| Compound | Symmetry | Theory | Remark | Result |
|---|---|---|---|---|
| C₂Ni₃Pd₃ | C2, monoclinic | PET-OMat-S (machine-learned potential) | - | shear modulus (Hill average) 50.43 GPa; Young's modulus (Hill average) 138.0 GPa; highest zone-centre vibration of the computed cell 612.3 cm⁻¹; energy of mixing from Ni3C and Pd3C in the R-3c structure 38.40 meV/atom; Poisson's ratio (Hill average) 0.368; longitudinal speed of sound in a polycrystal 5.103 km/s |
| AsTe₂Tl | R-3m, rhombohedral | PBEsol | doubtful: it relaxed to a cell whose proportions differ from the given one's by over 8% | shear modulus (Hill average) 23.10 GPa; Young's modulus (Hill average) 58.17 GPa; Poisson's ratio (Hill average) 0.259; longitudinal speed of sound in a polycrystal 3.069 km/s; transverse speed of sound in a polycrystal 1.750 km/s; elastic Debye temperature 187.6 K |